BaLaPd2As2 (space group P-3m1) by DFT (LDA) -> cell volume per atom 23 Å3/atom
tetragonal Cu2CoI4 (space group I-42m, No. 121) by DFT-PBEsol -> heat of formation -0.3 eV atom⁻¹
rhombohedral ordered In0.75Ga0.25S (space group R3m, No. 160) by MACE-MPA-0+D3(BJ) (machine-learned potential) -> heat of formation -0.6 eV atom⁻¹
cubic CoSc3N (space group Pm-3m, No. 221) by SCAN (remark: doubtful) -> cell volume per atom 17 Å3/atom